Within r2SCAN+rVV10, a free-standing (010) film of 6 cation layers cut from polar orthorhombic (Pca21) HfO2 (polar axis c, at +1.5% biaxial strain, bare) (remark: not checked against measurements; it may have no barrier to the lower form; only metastable) is found to have an effective coordination number in cation layer 1 (counted from the surface, mean of both faces) of 5.3, an effective coordination number in cation layer 2 (counted from the surface, mean of both faces) of 6.8 and an effective coordination number in cation layer 3 (counted from the surface, mean of both faces) of 6.8.
a free-standing (001) film of 6 cation layers cut from monoclinic (P21/c) ZrO2 (with 2 NH3 taken up on each face per 27 Å² cell) was studied in r2SCAN+rVV10 (remark: not checked against measurements), where its effective coordination number in cation layer 1 (counted from the surface, mean of both faces) equals 6.5, its effective coordination number in cation layer 2 (counted from the surface, mean of both faces) equals 6.7 and its effective coordination number in cation layer 3 (counted from the surface, mean of both faces) equals 6.7.
Within r2SCAN+rVV10, a slab model of the monoclinic Hf0.5Zr0.5O2 (111) surface (P21/c, free-standing, 5 cation layers) (Hf and Zr in alternate planes, 2×1 cell, bare) (remark: not checked against measurements) is found to have an effective coordination number in cation layer 1 (counted from the surface, mean of both faces) of 5.55, an effective coordination number in cation layer 2 (counted from the surface, mean of both faces) of 6.7 and an effective coordination number in cation layer 3 (counted from the surface, mean of both faces) of 6.7.